KTaO3 (Fd-3m): calculated and measured properties

Band gap. Calculations give 3.38 eV with PBEsol, 4.82 eV with HSE06, 5.89 eV with DD-r2SCANH with spin-orbit coupling, 4.88 eV with HSE06@PBE, 3.54 eV with LAK, 6.19 eV with DD-RSH-CAM with spin-orbit coupling, 3.26 eV with PBE and 3.87 eV with r2SCAN. Measurements give 4.6 eV (powder).